Formula	Case	Method	Remark	Shortest bond length W-W [Å]	Longest bond length W-W [Å]	Bond length W-O (to the adsorbate) [Å]	Bond length W-C (to the adsorbate) [Å]
bare W(110) surface	surface W atom (bonded to 10 W, and to O and C of the adsorbate; level with the adsorbate-free surface's top heavy atom; one of 2 alike) beside reacted tricarbonyl(2,3-dimethylbutadiene)ruthenium (split into C8H10O2Ru (on W) and CO (on W)), coverage 0.88 per nm²	r²SCAN+rVV10	other products may be lower	2.63	3.35	2.11	2.33